Simulation summary

Crystal, Space group, System, Method, Result
LuMn2C2, "P-3m1, no. 164", -, DFT (r2SCAN), volume 11.3 Å³/atom
Sr3AsCl3, "Pm-3m, no. 221", "temperature: 300, doping: 20", scattering in proportion to the density of states in r2SCAN with spin-orbit coupling, "Seebeck coefficient with 10²⁰ electrons per cm³ at 300 K, with scattering in proportion to the density of states -107 μV/K; Seebeck coefficient with 10²⁰ holes per cm³ at 300 K, with scattering in proportion to the density of states 58 μV/K"